2H-MoS2 (space group P63/mmc), W on Mo's site next to a vacancy of S, 2H polytype, at the measured lattice, charge 0, atom: Mo with 5 S at 2.37 to 2.39 Å and 1 W at 3.06 Å, 2.4 Å from the defect / HSE06 ΔSCF on r2SCAN geometries (remark: such values missed their lab check, which had only other elements) / binding-energy shift of the Mo 3d photoemission peak from its position in the defect-free material: -0.11 eV
monoclinic HfO2(010) sandwiched between Mo(110) electrodes with 5.6 additional O atoms/nm², Mo atom (bonded to 1 Si at 2.47 Å and 12 Mo at 2.62 to 3.15 Å; bonded to the added Si; 2.3 Å into the electrode from the electrode's outer plane) at Si on Mo's site (0.4 Å into the electrode from the electrode's outer plane) in a stack / PBEsol ΔSCF on r2SCAN geometries (remark: atoms' shifts narrowly missed their lab check; one small model of the interface; includes a wider rearrangement of the stack) / Mo 3d BE shift vs. the same atom without the defect: -0.15 eV / initial-state contribution to the Mo 3d core-level shift relative to the same atom without the defect: -0.13 eV / final-state component of the Mo 3d CLS vs. the same atom in the defect-free cell: -0.02 eV